First-principles data

We ran r2SCAN+rVV10 with HSE06 band edges on P42/m PdS(001) on Fm-3m GeTe(100) and found that its valence offset (film less substrate) is -1.37 eV and its conduction offset (film less substrate) is -0.773 eV.

When WB(112) on an Au(100) substrate is calculated with r2SCAN+rVV10, the work of separation is 2.61 J/m², the shortest distance across is 2.14 Å and the contact potential is -0.301 eV.

When the AlN(11-20)/MgGeN2(010) interface is calculated with r2SCAN+rVV10 with HSE06 band edges, the valence offset (film less substrate) is -0.164 eV and the conduction offset (film less substrate) is 1.31 eV.

When TiIrGe (space group Pnma) is calculated with r2SCAN, the energy of formation is -0.78 eV per atom.

When SrTiO3(100) on a MgIn2S4(100) substrate is calculated with r2SCAN+rVV10, the work of separation is 0.585 J/m², the shortest distance across is 2.11 Å and the interface dipole is -3.05 eV.

When MoxW1−xSe2 (x = 0.75)/SnSe2 bilayer is calculated with r2SCAN+rVV10 with HSE06 band edges, the electron barrier from the lower sheet into the upper is 1.29 eV.

When In0.1875Al0.3125Ga0.5N/GaN on GaN(0001) is calculated with HSE06 with spin–orbit coupling, the electron barrier from the first layer into the second is 0.142 eV, the calculated first layer's gap is 3.08 eV and the calculated second layer's gap is 3.22 eV.

When β-W(111) on a hexagonal C(0001) substrate is calculated with r2SCAN+rVV10, the work of separation is 1.27 J/m², the shortest distance across is 2.32 Å and the contact potential is -0.0646 eV.

When β-Al0.25In0.25Ga1.5O3/β-(AlxGa1−x)2O3 (x = 0.375), (−201) orientation, at the in-plane lattice constant of β-Ga2O3 is calculated with a dielectric-dependent hybrid with spin–orbit coupling, the electron barrier from the first layer into the second is 0.457 eV, the calculated first layer's gap is 5.05 eV and the calculated second layer's gap is 5.73 eV.

We ran r2SCAN on Mn5B3 (space group I4/mcm) and found that its energy of formation is -0.31 eV per atom.

When Pm-3m Cu3Au(100) on R-3m NaHF2(01-12) is calculated with r2SCAN+rVV10, the shortest distance across is 2.32 Å and the interface dipole is 1.11 eV.

When the K2Se(111)/K3P(0001) interface is calculated with r2SCAN+rVV10 with HSE06 band edges, the valence offset (film less substrate) is -1.49 eV and the conduction offset (film less substrate) is 0.598 eV.

We ran r2SCAN+rVV10 on YNiSb(110) on a Cs2P3(111) substrate and found that its work of separation is 1.00 J/m², its shortest distance across is 2.16 Å and its interface dipole is 2.10 eV.

We ran r2SCAN+rVV10 with HSE06 band edges on Al(110) deposited on SrMoO4(001), coincidence cell 2 (remark: this method failed a lab check: a barrier's change between two metals on one substrate) and found that its electron barrier is 0.518 eV and its hole barrier is 4.66 eV.

We ran r2SCAN+rVV10 on Fd-3m Ca2Ta2O7(110) on F-43m InP(110) and found that its work of separation is 0.407 J/m², its shortest distance across is 2.18 Å and its interface dipole is -0.202 eV.

We ran r2SCAN+rVV10 with HSE06 band edges on R-3c AlF3(10-14) on F-43m CdS(110) and found that its valence offset (film less substrate) is -5.27 eV and its conduction offset (film less substrate) is 3.36 eV.

We ran r2SCAN+rVV10 on Cu(111) on a La4O4Se3(010) substrate (remark: this method failed a lab check: work of separation) and found that its work of separation is 1.37 J/m².

We ran r2SCAN+rVV10 with HSE06 band edges on InOBr/BiITe bilayer (remark: this method failed a lab check: barrier for holes) and found that its hole barrier from the lower sheet into the upper is 2.14 eV.

When a film of a-TaO1.82N0.45 on 4H-SiC is calculated with dielectric-dependent PBE0 (remark: a learned potential made the glass), the calculated insulator gap is 4.17 eV.

When δ-NbN(100) deposited on TcP3(100) is calculated with r2SCAN+rVV10 with HSE06 band edges (remark: this method failed a lab check: a barrier's change between two metals on one substrate), the electron barrier is 0.174 eV and the hole barrier is 0.776 eV.

When CdSe/Hg0.4375Cd0.125Mg0.4375Se, (001) orientation, at the in-plane lattice constant of Zn0.125Cd0.875Se is calculated with HSE06 with spin–orbit coupling, the electron barrier from the first layer into the second is -0.0549 eV, the hole barrier from the first layer into the second is 0.0635 eV, the calculated first layer's gap is 1.37 eV and the calculated second layer's gap is 1.38 eV.

We ran r2SCAN+rVV10 with HSE06 band edges on the KMgH3(110)/CaZrO3(100) interface and found that its valence offset (film less substrate) is 1.77 eV and its conduction offset (film less substrate) is -0.242 eV.

We ran r2SCAN+rVV10 on ZnSe(110) on a ScAlO3(100) substrate and found that its work of separation is 0.549 J/m², its shortest distance across is 1.98 Å and its interface dipole is 0.808 eV.

When BN on MoSeTe is calculated with r2SCAN+rVV10, the binding energy is 16.8 meV/Å², the spacing is 3.68 Å and the interface dipole is -0.195 eV.